According to DFT (r2SCAN), In₂(CN₂)₃ (space group R-3c, No. 167) has an electron effective mass of 0.82 m_e.
According to r²SCAN+U, Ba₂CeSbO₆ (space group C2/m, No. 12) has an electron effective mass of 2.80 m_e.
According to r²SCAN+U, Ca₅Mn₄O₉ (space group Cm, No. 8) has an electron effective mass of 0.42 m_e.
At the r²SCAN+rVV10 level, CsGdZnTe₂Se (space group Cmcm, No. 63) shows an electron effective mass of 0.69 m_e.
At the r²SCAN+rVV10 level, K2PmTbSe4 (space group P2/m) shows an electron effective mass of 0.55 m_e.
According to DFT (r2SCAN), LiZnP₃O₉ (space group P2₁2₁2₁, No. 19) has an electron effective mass of 0.52 m_e.
According to r²SCAN+U, CaVF₄ (space group I4₁md, No. 109) has an electron effective mass of 0.59 m_e.
According to DFT (r2SCAN), K2Si4O9 (space group P-1) has an electron effective mass of 0.55 m_e.
According to r²SCAN+U, Li₃MnSbO₆ (space group C2, No. 5) has an electron effective mass of 4.90 m_e.
At the r²SCAN+U+rVV10 level, Tl₂VCl₅ (space group P4/mmm, No. 123) shows an electron effective mass of 12.00 m_e.
According to r²SCAN+rVV10, Rb₂MnHf₂Se₆ (space group C2/m, No. 12) has an electron effective mass of 0.84 m_e.
According to r²SCAN+rVV10, RaSr₂Se₃ (space group P-3m1, No. 164) has an electron effective mass of 0.42 m_e.